When Al1 Ga5 Sr4 (No. 38) is calculated with SG4, the density of electronic states g(E) within roughly 0.4 eV on either side of the Fermi level is 0.614 states/eV per atom.
When the (10-11) surface plane of potassium tantalate (No. 148) (slab thickness = 13.6 Å) is calculated with PET-OMAD-S+D3(BJ) (machine-learned potential), the E_surf is 0.87 J/m^2.
When Sc substituting for Ta (site 1 of 2) in Ta3Mo13 (Amm2) (1 in 6) is calculated with r2SCAN meta-GGA, the density of electronic states g(E) within roughly 0.4 eV on either side of the Fermi level is 0.516 states/eV per atom.
When the (110) surface plane of Cu1 Ni5 (No. 123) (slab thickness = 3.5 Å) is calculated with PBEsol+SOC, the calculated band gap E_g is 0.00 eV.
When C1 Ge2 Si5 Sn2 (No. 8) is calculated with r2SCAN meta-GGA, the average volume per atom is 20.7 Å³ per atom.
We ran GGA-PBEsol on Zn substituting for Cu in a sheet of CuC4N2H4Cl2 (1 in 4) and found that its E_vac − E_CBM is 4.88 eV.
When Cd1 Mg2 S2 Se1 (No. 36) is calculated with optB86b-vdW (remark: doubtful: it includes the strain energy of another functional's geometry), the formation energy is -1.21 eV atom⁻¹.
We ran PET-OMat-S (machine-learned potential) on a neutral V-on-Ti antisite in Ti2V2C3N (R-3m) (32-atom cell, from the pure elements) and found that its defect formation enthalpy ΔH_f is 1.32 eV.
We ran HSE06 hybrid DFT on Zr substituting for Bi in Ca2BiAsO6 (Cmc21) (1 in 4) and found that its energy of substitution is -4.47 eV.
We ran BEEF-vdW on the point defect Cs_Ba (9-fold site) in Ba3 O9 Pt2 Sr1 (No. 164) (substituted fraction x = 1/6) (remark: doubtful: it includes the strain energy of another functional's geometry) and found that its energy of substitution is 4.10 eV.
We ran r2SCAN+SOC on the (110) surface of Zr5MoRh4 (P4/mmm) (7.0 Å film) and found that its E_surf is 1.80 J/m^2.
We ran SG4 on the (010) surface plane of Ge1 Nb1 Ni1 (No. 62) (slab thickness = 3.7 Å) and found that its work function φ is 4.35 eV.
When a neutral O interstitial in In4Ga3BP8 (P2) (32-atom cell, from the pure elements) is calculated with GGA-PBEsol, the defect formation enthalpy ΔH_f is -2.20 eV.
We ran GGA-PBEsol on the point defect Mn_Ti (site 2 of 2) in Cr1 N4 Ti3 (No. 47) (substituted fraction x = 1/12) and found that its density of electronic states g(E) within roughly 0.4 eV on either side of the Fermi level is 0.461 states/eV per atom, its spin polarization near E_F is 4.71 %, its net μ_spin per cell is 10.71 Bohr magnetons and its maximum local spin moment is 2.668 Bohr magnetons.
We ran PBEsol+DMFT on a nanosheet of Mo2 Se6 V1 (No. 8) (1L nanosheet) and found that its largest screened d-shell local moment in the paramagnetic phase is 0.592 Bohr magnetons, its max. d-shell μ_inst is 1.885 Bohr magnetons and its quasiparticle mass enhancement is 1.520.
We ran r2SCAN meta-GGA on the (10-10) surface of CaVGe3 (P63/mmc) (10.6 Å film) and found that its calculated band gap E_g is 0.00 eV.